DFT results

trigonal PdV2Br6 in P-31m / r2SCAN+U+rVV10 / crystallographic density Dx: 4.97 g/cc / ΔE vs. competing phases: 14 meV atom⁻¹
rhombohedral FeVO3 in R3c / r2SCAN+U / magnetic moment per atom: 0.00 Bohr magnetons per atom; vs expt.: FeVO3 (phase not stated): saturation moment per atom = 0.03 μB (4.2 K, at 11 kG, weak net moment, vibrating coil magnetometer)
tetragonal GdCuOSe in P4/nmm / DFT-PBE / crystallographic density Dx: 7.71 g/cc / ΔE vs. competing phases: 5 meV atom⁻¹ / cohesive energy (E_coh): 5.18 eV per atom
tetragonal Mn6Pt9Cu2Ga2 in P4mm / DFT-r2SCAN / crystallographic density Dx: 13.85 g/cc / ΔE vs. competing phases: 59 meV atom⁻¹ / cohesive energy (E_coh): 5.03 eV per atom / DOS at the Fermi level: 0.19 per eV per atom
trigonal LiY2AsSe2 in P-3m1 / DFT-HSE06 / average volume per atom: 23.6 Å³ per atom
Na2OsTaO6 in C2/m / r2SCAN+rVV10 / crystallographic density Dx: 7.51 g/cc / ΔE vs. competing phases: 13 meV atom⁻¹ / cohesive energy (E_coh): 5.82 eV per atom / DOS at the Fermi level: 0.06 per eV per atom
trigonal Tl2MgS2 in P-3m1 / r2SCAN+rVV10 / ΔHf: -0.90 eV per atom
orthorhombic NiPtGe2O6 in Cmmm / r2SCAN+U / shear modulus μ: 88.4 GPa / Young's modulus E: 232 GPa